{"compound": "H overlayer of adatoms on Si-terminated TaSi2(10-12)", "system": "lateral cell area: 1.53 nm²", "method": "rev-vdW-DF2", "electron work function at a surface coverage of 0.7 nm⁻² [eV]": 4.87, "average Bader charge per adsorbate at a coverage of 0.7 nm⁻² [e]": -0.58, "electron work function at a surface coverage of 2.0 nm⁻² [eV]": 4.69, "average Bader charge per adsorbate at a coverage of 2.0 nm⁻² [e]": -0.58, "electron work function at a surface coverage of 3.9 nm⁻² [eV]": 4.48, "average Bader charge per adsorbate at a coverage of 3.9 nm⁻² [e]": -0.59}
{"compound": "a shorted capacitor of tetragonal (P4mm) BaTiO3 (001) between LaO-ended LaNiO3(001) electrodes", "system": "17 cation planes thick, ending in TiO2, cubic perovskite LaNiO3 strained to fit the film, abrupt single-domain model", "method": "spin-polarized r2SCAN+rVV10 on geometries relaxed without spin", "remark": "the same calculation in r2SCAN+rVV10 missed its lab check; carriers spilled into the film in r2SCAN+rVV10, so barriers and fields reflect a pinned band edge, not the interface; includes any change in the interface's bonding", "Φn(P away from electrode) − Φn(P toward electrode) [eV]": 0.69}
{"compound": "SiCl4 on Si(111) terminated by one CH3 group per surface Si atom", "system": "undissociated, 0.87 molecules/nm²", "method": "RPA@PBEsol//r2SCAN+rVV10", "remark": "not checked against measurements", "adsorption energy E_ads (negative = exothermic) [eV]": -0.24}
{"compound": "wurtzite GaN co-doped with Mg (16.7% of cation sites) and Hf (16.7% of cation sites)", "system": "(0001) film, +2% biaxial strain, one Ga32Mg8Hf8N48 SQS", "method": "r2SCAN+rVV10", "remark": "not checked against measurements", "c-axis longitudinal speed of sound under open-circuit conditions [km s⁻¹]": 6.30}